First-principles data

We ran r²SCAN with HSE06 band edges on an As self-interstitial in NaCdAs (Pnma, no. 62) (in the growth that favours it most) (remark: further charges may be stable) and found that its formation energy with Fermi level at valence band top (charge +1) is 1.89 eV, its formation energy with Fermi level at valence band top (charge 0) is 2.10 eV and its formation energy with Fermi level at valence band top (charge -1) is 2.46 eV.
We ran r2SCAN on a (111) slab of VCrMnAl (F-43m, no. 216) (Cr-terminated, with Al beneath) and found that its work function is 3.34 eV.
We ran r2SCAN on the (010) surface of YbCrO3 (Pnma) (ending in O over Cr, from the bulk band edges) and found that its electron affinity is 5.03 eV.
When a missing S atom in LaPS (Pnma, no. 62) (site 4c at 0.01 0.25 0.31) is calculated with HSE06, the transition level above valence band (+2/+1) is 0.67 eV, the transition level below conduction band (+2/+1) is 0.07 eV, the transition level above valence band (+1/0) is 0.72 eV and the transition level below conduction band (+1/0) is 0.02 eV.
We ran r2SCAN on the (210) surface of NiPS (P213) (ending in S (out of PS) over Ni, P (out of PS) and PS) and found that its surface energy is 0.78 J/m2.
When the (110) surface of Cu3PSe4 (I-42m) (ending in CuPSe2 over Se, from the bulk band edges) is calculated with HSE06, the ionization energy is 6.07 eV.
We ran r2SCAN on a (102) slab of HoBi2O4Br (P4/mmm, no. 123) (O-terminated, with O and Bi beneath) (remark: 4f levels left out) and found that its tensile surface stress averaged over directions is 1.0 N/m.
When Te-site F in CdZnTe2 (P-4m2, no. 115) is calculated with HSE06, the transition level above valence band (+1/-1) is 1.19 eV and the transition level below conduction band (+1/-1) is 0.63 eV.
When a (110) slab of monoclinic CoGeO3 (O-terminated, with Co beneath, from the bulk band edges) is calculated with r²SCAN+U, the electron affinity is 4.55 eV.
We ran r²SCAN with HSE06 band edges on a missing Zn atom in calcite-type ZnCO3 (remark: further charges may be stable) and found that its transition level above valence band (-1/-2) is 1.62 eV and its transition level below conduction band (-1/-2) is 4.21 eV.
We ran r²SCAN+rVV10 on TiTa2S6 (C2/m, no. 12) and found that its exfoliation energy is 21.0 meV/Å², its exfoliation energy is 69 meV/atom, its exfoliation energy from a better stacking is 22.8 meV/Å², its layer states at Fermi level is 0.41 per eV per atom and its layer work function is 5.33 eV.
When a chemically disordered alloy of Al0.933Sc0.067N (P63mc, no. 186) is calculated with HSE06, the calculated band gap with spin-orbit coupling is 5.49 eV.
We ran r²SCAN with HSE06 band edges on N vacancy in BaHfN2 (P4/nmm) (site 2c at 0.25 0.25 0.68) (remark: further charges may be stable) and found that its transition level above valence band (+2/+1) is 1.05 eV, its transition level below conduction band (+2/+1) is 1.24 eV, its transition level above valence band (+1/0) is 2.28 eV and its transition level below conduction band (+1/0) is 0.01 eV.
We ran r2SCAN on Si-site P in zircon-type ZrSiO4 and found that its transition level above valence band (+1/-1) is 4.79 eV.
When Tm on Zn's site in MgZn2Te3 (Cc) (site 4a at 0.0 0.25 0.5, in the growth that favours it most) is calculated with r²SCAN+rVV10 with HSE06 band edges, the formation energy with Fermi level in mid gap is 1.44 eV.
When Ca3MgN2 (C2/m) is calculated with r²SCAN+rVV10, the layer thickness between outermost nuclei is 3.51 Å, the layer spacing in the crystal is 6.28 Å and the shortest contact between layers is 4.04 Å.
When a (310) slab of Sc6Te2Se (C2/m, no. 12) (Te-terminated, with Sc beneath) is calculated with r2SCAN, the surface energy is 0.83 J/m2.
We ran r2SCAN on a neutral Si vacancy in diamond cubic Si (Fd-3m) (Si-rich) and found that its change of net moment is 0.0 μB.
When NiF3 (C2/m, no. 12) is calculated with r²SCAN+U+rVV10, the layer spacing in the crystal is 4.36 Å and the shortest contact between layers is 2.80 Å.
When La vacancy in La3AgO6 (P2/m) (site 2n at 0.39 0.5 0.23, in equilibrium with the phases into which the crystal would decompose) is calculated with r²SCAN with HSE06 band edges (remark: further charges may be stable), the formation energy with Fermi level in mid gap is 3.71 eV.
When H at an interstitial site in 1T-HfS2 is calculated with HSE06, the transition level above valence band (+1/-1) is 1.67 eV and the transition level below conduction band (+1/-1) is 0.21 eV.
When a (013) slab of Cu2ZrF8 (I222, no. 23) (F-terminated, with F and F beneath, from the bulk band edges) is calculated with r2SCAN, the electron affinity is 6.65 eV.
When Mg-site Li in YMgAlSe4 (Imma, no. 74) is calculated with r²SCAN+rVV10 with HSE06 band edges (remark: further charges may be stable), the zero phonon line (electron capture at charge 0) is 0.99 eV, the relaxation energy (electron capture at charge 0) is 0.61 eV, the mean phonon energy (electron capture at charge 0) is 26 meV, the lower bound on the Huang Rhys factor (electron capture at charge 0) is 23.1 and the classical barrier to nonradiative capture (electron capture at charge 0) is 0.06 eV.
We ran r2SCAN on a (001) slab of CaLaAl3O7 (P21, no. 4) (O-terminated, with LaAlO beneath, from the bulk band edges) and found that its electron affinity is 2.12 eV.